According to DFT-PBE, a (100) slab of CsLiBr₂ (P4/nmm) (7.8 Å film) has a surface energy of 0.15 J/m2.
According to PET-OMat-S+D3(BJ) (machine-learned potential), a (010) slab of Mg₂Zn₄S₃Te₃ (Cm) (6.2 Å film) has a surface energy of 0.38 J/m2.
According to DFT-PBE, the (100) surface of C49 TiSi2 (Cmcm) (7.0 Å film) (remark: doubtful: it includes the strain energy of another functional's geometry) has a surface energy of 1.95 J/m2.
At the DFT-PBE level, a (112̄0) slab of LiNiOS (P3m1) (4.5 Å film) (remark: doubtful: it includes the strain energy of another functional's geometry) shows a surface energy of 0.69 J/m2.
According to DFT-PBE, a (010) slab of CoPtGeSi (Pmc2₁) (6.0 Å film) (remark: doubtful: it includes the strain energy of another functional's geometry) has a surface energy of 1.68 J/m2.
According to PET-OMAD-S (machine-learned potential), a (010) slab of YNbSi₄ (Amm2) (5.5 Å film) has a surface energy of 1.77 J/m2.
According to MACE-MPA-0 (machine-learned potential), the (110) surface of AlTaO4 (I41md) (9.2 Å film) has a surface energy of 1.07 J/m2.
According to DFT-PBE, a (112̄0) slab of Cd₂SeTe (P3m1) (8.9 Å film) (remark: doubtful: it includes the strain energy of another functional's geometry) has a surface energy of 0.16 J/m2.
At the MS2 level, a (100) slab of CaPd₂Ge₂ (I4/mmm) (8.5 Å film) (remark: doubtful: it includes the strain energy of another functional's geometry) shows a surface energy of 1.16 J/m2.
At the DFT-PBEsol level, a (110) slab of MgCdSe₂ (I4̄2d) (8.5 Å film) shows a surface energy of 0.41 J/m2.
According to DFT-PBE, a (100) slab of InSb (indium monoantimonide) (Imm2) (14.0 Å film) (remark: doubtful: it includes the strain energy of another functional's geometry) has a surface energy of 0.31 J/m2.
According to DFT-r2SCAN, a (110) slab of L10 FeNi (5.2 Å film) (remark: doubtful: it includes the strain energy of another functional's geometry) has a surface energy of 2.57 J/m2.
At the DFT (LDA) level, the (110) surface of RuTi (Pm-3m) (10.7 Å film) shows a surface energy of 3.01 J/m2.
According to DFT-PBEsol, a (112̄0) slab of sudburyite (palladium monoantimonide) (P6₃/mmc) (8.2 Å film) has a surface energy of 0.91 J/m2.
At the DFT-PBE level, a (010) slab of AgCu₂Sn (P2₁/m) (4.5 Å film) shows a surface energy of 0.73 J/m2.
According to PET-OMat-S (machine-learned potential), a (010) slab of HfTaNbC₃ (Imm2) (4.5 Å film) has a surface energy of 1.57 J/m2.
According to SCAN, a (001) slab of scheelite-type silver(I) perrhenate (8.5 Å film) (remark: doubtful: it includes the strain energy of another functional's geometry) has a surface energy of 0.31 J/m2.
According to PET-MAD-S 1.6 (machine-learned potential), the (100) surface of CaPd2As2 (I4/mmm) (6.4 Å film) has a surface energy of 0.85 J/m2.
At the DFT (LDA) level, a (112̄0) slab of Ge₂SiC (P3m1) (7.1 Å film) (remark: doubtful: it includes the strain energy of another functional's geometry) shows a surface energy of 0.78 J/m2.
According to DFT-PBEsol, a (010) slab of Cu₂SnS₃ (dicopper tin trisulfide) (Cc) (5.7 Å film) has a surface energy of 0.49 J/m2.
At the PET-OMat-S (machine-learned potential) level, a (010) slab of HfZrSi₂ (P2₁/c) (13.8 Å film) shows a surface energy of 2.23 J/m2.
At the PET-OMat-S (machine-learned potential) level, a (112̄0) slab of GeSnSSe (R3m) (8.0 Å film) shows a surface energy of 0.16 J/m2.
At the DFT (LDA) level, the (11-20) surface of SnP (P-3m1) (8.3 Å film) (remark: doubtful: it includes the strain energy of another functional's geometry) shows a surface energy of 0.63 J/m2.
According to DFT-PBEsol, a (100) slab of CuInF₄ (C2/m) (6.9 Å film) has a surface energy of 0.68 J/m2.